Q: What does r²SCAN give for cubic MoV (Pm-3m, No. 221)?
A: The bulk modulus B0 is 239 GPa.

Task: estimate the r²SCAN result for tetragonal GaRu2Sn (P4/mmm, No. 123).
Answer: wavelength of the dip in reflectivity 410 nm and reflectance at the dip 38 %

Q: What does r2SCAN+rVV10 give for monoclinic AcBr6Cs2Li (P21/c, No. 14)?
A: The Li NQCC (absolute value) is 0.0062 MHz, the frequency of the uppermost Li NQR line is 0.0031 MHz, the principal EFG component Vzz at the Ac site is 1.43 ×10²¹ V/m² and the Ac quadrupolar asymmetry parameter ηQ is 0.61.

Task: estimate the r2SCAN+rVV10 result for CaIn2Bi2 (I4/mmm).
Answer: free-carrier plasma frequency 5.50 eV, RMS Fermi velocity 9.51 ×10⁵ m/s, resistivity–mean free path product (ρλ) 16.0 ×10⁻¹⁶ Ω m², min. plasma freq. 4.93 eV, largest intraband plasma frequency 5.77 eV and ρ × λ (best axis) 14.2 ×10⁻¹⁶ Ω m²